According to r²SCAN, Zr<sub>5</sub>TaSb<sub>3</sub> (space group Immm) has a bulk modulus B<sub>0</sub> of 123 GPa. At the r²SCAN level, Tl<sub>12</sub>Ru<sub>12</sub>O<sub>41</sub> (space group P3m1) shows a bulk modulus B<sub>0</sub> of 159 GPa. At the r²SCAN+U level, VWO<sub>5</sub> (space group P-1) shows a bulk modulus B<sub>0</sub> of 134 GPa. According to r²SCAN+rVV10, Li<sub>3</sub>RuIr<sub>6</sub> (space group P-6m2) has a bulk modulus B<sub>0</sub> of 183 GPa. According to r²SCAN, Ti3P-type Nb<sub>3</sub>Si (space group P4<sub>2</sub>/n) has a bulk modulus B<sub>0</sub> of 190 GPa. At the r²SCAN level, VW<sub>2</sub>B<sub>4</sub> (space group Immm) shows a bulk modulus B<sub>0</sub> of 327 GPa. According to r²SCAN, Li2GaAlGe2 (space group P-4m2) has a bulk modulus B<sub>0</sub> of 60 GPa. According to r²SCAN+U, ilmenite-type ZnTiO<sub>3</sub> has a bulk modulus B<sub>0</sub> of 194 GPa.